[r2SCAN+rVV10] Cl2 I2 Tc1 [Immm]: calculated min. direct gap = 1.00 eV, calculated Eg (with SOC) = 0.96 eV
[r2SCAN+rVV10] C11H15N5O6 [P21]: calculated min. direct gap = 2.16 eV
[HSE06] Cl1 O4 Pr1 S1 [P21/c] (remark: 4f levels left out): calculated min. direct gap = 6.27 eV
[HSE06] Tl2MnBr4 [P21/m]: calculated min. direct gap = 4.21 eV, calculated Eg (with SOC) = 3.67 eV
[HSE06] Cl6 Ge1 Pb1 Tl2 [C2/m]: calculated min. direct gap = 2.61 eV, calculated Eg (with SOC) = 1.92 eV, calculated direct gap Eg,dir with spin-orbit coupling included = 1.92 eV
[HSE06] NpSbBr6 [C2]: calculated min. direct gap = 3.26 eV
[HSE06] C11H23N3OS2 [P-1]: calculated min. direct gap = 3.99 eV, calculated Eg (with SOC) = 3.99 eV
[HSE06] Rb4HgBi2 [R-3m]: calculated min. direct gap = 0.98 eV, calculated Eg (with SOC) = 0.49 eV, calculated direct gap Eg,dir with spin-orbit coupling included = 0.49 eV
[GW (G0W0@r2SCAN)] Mg3Al2N4 [C2/c]: calculated min. direct gap = 4.78 eV, QP weight at the VBM = 0.79, Z(CBM) = 0.82
[HSE06] BiInO3 [R-3]: calculated min. direct gap = 2.85 eV, calculated Eg (with SOC) = 2.68 eV, calculated direct gap Eg,dir with spin-orbit coupling included = 2.68 eV
[r2SCAN+rVV10] Cd1 Cl6 La1 Rb1 [P-31c]: calculated min. direct gap = 4.87 eV
[r2SCAN+rVV10] Ca3 S1 Te2 [P-3m1]: calculated min. direct gap = 2.72 eV, calculated Eg (with SOC) = 1.46 eV